[PBEsol on rescaled r2SCAN geometries] gold dialuminide (AuAl₂) (space group Fm-3m), free-standing 1.1 nm thick (100) film, conduction along [011] at 300 K, 7 layers of atoms, each face ending in aluminum (remark: not checked against measurements): ballistic conductance per width (Fermi level shifted by -0.2 eV) = 10.7 G₀/nm, ballistic conductance per width (Fermi level shifted by -0.1 eV) = 10.5 G₀/nm, ballistic conductance per width (Fermi level shifted by +0.1 eV) = 10.3 G₀/nm, ballistic conductance per width (Fermi level shifted by +0.2 eV) = 9.93 G₀/nm
[PBEsol on rescaled r2SCAN geometries] HfN (space group Fm-3m), free-standing 0.39 nm thick (111) film, 3 atomic layers, both faces Hf-terminated, 300 K, current along [10-1] (remark: not checked against measurements): ballistic conductance per width = 7.21 G₀/nm, ballistic conductance per cross-sectional area = 1.44 ×10¹⁵ S/m², ratio to the bulk's ballistic conductance per area = 1.23, ratio to the bulk's conductivity (at the same constant relaxation time) = 0.503, share of the ballistic conductance in the majority spin channel = 40 %
[PBEsol + non-self-consistent spin-orbit coupling on rescaled r2SCAN geometries] rhenium (Re) (space group P6₃/mmc), free-standing 1.19 nm thick (10-10) film, 10 atomic layers thick, both Re surface layers 0.80 Å above the subsurface layer as cut, current in the [1-210] direction at 300 K (remark: not checked against measurements): ballistic conductance per width = 15.0 G₀/nm, ballistic conductance per cross-sectional area = 0.977 ×10¹⁵ S/m², ratio to the bulk's ballistic conductance per area = 1.01, ratio to the bulk's conductivity (at the same constant relaxation time) = 0.798